Calculated properties

Compound, Space group, System, Theory, Remark, Result
(0 0 1) Au5Pd4Sc surface, P-1, 18.2 Å film, DFT-PBEsol, -, work function 4.98 eV
In3Ga4AlAs8, Amm2, "neutral Al-on-In antisite (site 1 of 3), 32-atom cell", evGW@r²SCAN, -, calculated largest eigenvalue gap in the neighborhood of the Fermi level 1.125 eV; calculated energy gap between occupied and unoccupied states 1.125 eV
Sn4CoMn, C2/m, -, DFT-PBEsol, -, DOS within ~0.4 eV of EF 0.572 states/eV per atom; electron spin polarization in an energy window around EF -5.50 %; maximum site-projected spin moment 3.377 μ_B
NiCuTi6, P4/mmm, -, DFT (LDA), -, DOS within ~0.4 eV of EF 1.149 states/eV per atom
(1 0 0) PdLaSb2 surface, P4/nmm, 9.0 Å film, optB88-vdW, doubtful: it includes the strain energy of another functional's geometry, surface energy γ 0.92 J/m²
CaInB2O6, R-3, "C substituting for B, 1 in 8", DFT-r2SCAN, -, energy of substitution 0.59 eV
ScMnGe, P31m, "neutral Sc-on-Mn antisite, 27-atom cell", DFT-HSE06, -, DOS within ~0.4 eV of EF 0.347 states/eV per atom; electron spin polarization in an energy window around EF -63.00 %; total magnetization of the cell 29.35 μ_B; maximum site-projected spin moment 4.097 μ_B
Pb7SSe2Te4, P1, "neutral S-on-Pb antisite (site 1 of 7), 28-atom cell, from the pure elements", DFT-r2SCAN, doubtful: it includes the strain energy of another functional's geometry, formation energy E_f 2.09 eV
Fe2MnTi3, P4/mmm, "nickel-for-manganese substitution, 1 in 4", DFT-HSE06, -, DOS within ~0.4 eV of EF 0.191 states/eV per atom; electron spin polarization in an energy window around EF 15.53 %; total magnetization of the cell 0.272 μ_B; maximum site-projected spin moment 0.652 μ_B
CuSc6Te2, P-62m, -, r²SCAN-L, -, DOS within ~0.4 eV of EF 1.093 states/eV per atom
(10-11) AlFe3Ge surface, R-3m, 4.2 Å film, DFT-PBEsol, -, work function 4.47 eV
CoNi2InSb, P-6m2, "(11-20) surface, 4.1 Å film", DFT-r2SCAN, -, surface energy γ 1.17 J/m²